* HfB2 [P6/mmm], N interstitial, P_NH3 = P_H2 = 1 bar, solid solution only, compounds not considered: RPBE on rescaled r²SCAN geometries (remark: not checked against measurements) log₁₀ solubility of N (N/host atomic ratio) at 100 °C -59.4, log₁₀ solubility of N (N/host atomic ratio) at 400 °C -32.3, log₁₀ solubility of N (N/host atomic ratio) at 800 °C -19.5
* Os [P63/mmc], vacancy-trapped nitrogen, equilibrium vacancies, 1 bar NH3 + 1 bar H2, compound formation excluded: PBEsol on rescaled r²SCAN geometries (remark: not checked against measurements) log₁₀ solubility of N (N/host atomic ratio) at 100 °C -69.0, log₁₀ solubility of N (N/host atomic ratio) at 400 °C -37.5, log₁₀ solubility of N (N/host atomic ratio) at 800 °C -22.8